First-principles data

- low quartz SiO2(10-10) with 7.6 vicinal hydroxyls per nm², N atom (in C2H8N, which has no bond to the surface; bonded to 2 H and 2 C; donating 2 H bonds to O) of reacted HNMe2 (turned into C2H8N (with H from the slab, with no bond to the surface)), θ = 0.76 nm⁻²: r2SCAN+rVV10 (remark: other products may be lower) shortest N–H bond length 1.03 Å, longest N–H bond length 1.14 Å, interatomic distance between bonded N and C atoms 1.47 Å, H-to-acceptor separation in the shortest hydrogen bond donated to oxygen 1.36 Å, z coordinate relative to the highest non-hydrogen atom of the slab without adsorbate 1.6 Å